[DFT-r2SCAN] Ti6CrNi5 in Cmmm, orthorhombic: calculated band gap = 0.00 eV